Q: What does r2SCAN+rVV10 give for the reaction Si-Si + HCl → Si-Cl + H-Si of one molecule with one Si-Si bond in non-crystalline SiOₓ of composition x = 1.5 (Si44O66 cell) (encounter complex, one 2.37 Å Si–Si bond taken as typical, attacked Si bonded to 3 O and 1 Si, leaving Si to 2 O and 2 Si angled at 99°, 109°, 117° from the bond) (remark: the glass is a bond-switching model)?
A: The distance from the attacked Si to the leaving Si is 2.39 Å, the distance from the attacked Si to the molecule's Cl is 3.14 Å, the distance from the molecule's Cl to the transferred H is 1.32 Å and the distance from the leaving Si to the transferred H is 3.33 Å.

Q: What does r2SCAN+rVV10 give for the reaction Si-Si + HCl → Si-Cl + H-Si of one molecule with one Si-Si bond in hydrogenated amorphous silicon (a-Si:H) containing 10% hydrogen (H12Si108 supercell) (at one 2.33 Å bond picked for a low transition state, with the attacked Si bonded to 4 Si, and the leaving Si to 4 Si at angles of 89°, 111° and 134° to the bond, with the molecule beside it, before it reacts) (remark: a learned potential made the glass)?
A: The distance from the attacked Si to the leaving Si is 2.33 Å, the distance from the attacked Si to the molecule's Cl is 3.48 Å, the distance from the molecule's Cl to the transferred H is 1.30 Å and the distance from the leaving Si to the transferred H is 2.72 Å.